At the PET-OMat-S (machine-learned potential) level, a substitutional tantalum impurity at the tin site in L12 Ni3Sn [Pm-3m] (1 in 8) shows a ΔE_sub of -0.8 eV. According to MACE-MPA-0 (machine-learned potential), Al substituting for Cu (site 1 of 2) in Cu3AsS4 [I-42m] (1 in 12) has a ΔE_sub of -1.4 eV. At the r²SCAN+SOC level, a substitutional tin impurity at the gallium site in La2Ni3Ga2 [P2_1/m] (1 in 8) (remark: doubtful: it includes the strain energy of another functional's geometry) shows a ΔE_sub of 0.2 eV. According to MACE-MPA-0 (machine-learned potential), a substitutional tungsten impurity at the cobalt site in Co2FeAl [Fm-3m] (1 in 16) has a ΔE_sub of 1.8 eV. According to DFT-PBEsol, a substitutional indium impurity at the gallium site in Mg2Zn3Ga4 [Fmmm] (1 in 16) has a ΔE_sub of 0.2 eV. At the PET-OMat-S (machine-learned potential) level, a substitutional zinc impurity at the cobalt site in D019 WCo3 [P6_3/mmc] (1 in 18) shows a ΔE_sub of 0.9 eV. According to DFT-PBEsol, Pt substituting for Ti in TiS3 [P21/m] (1 in 8) (remark: doubtful: it includes the strain energy of another functional's geometry) has a ΔE_sub of 4.3 eV. According to SevenNet-0 (machine-learned potential), a substitutional molybdenum impurity at the zirconium site in Zr3Au2Al [Fd-3m] (1 in 12) has a ΔE_sub of 0.7 eV. According to DFT-r2SCAN, a substitutional gallium impurity at the aluminum site (next to 5 Al and 6 Cu) in η2-AlCu (1 in 15) has a ΔE_sub of 0.3 eV. According to PET-OMAD-S (machine-learned potential), Pb substituting for Si in Pt3Si [C2/m] (1 in 8) has a ΔE_sub of 2.7 eV. According to r²SCAN+rVV10, a substitutional phosphorus impurity at the sulfur site (site 4 of 4) in Pb6S4SeTe [Cm] (1 in 12) has a ΔE_sub of 2.3 eV. At the DFT-r2SCAN level, a substitutional nitrogen impurity at the oxygen site (site 4 of 8) in Ca3LaTi4O12 [Pm] (1 in 24) shows a ΔE_sub of 3.2 eV.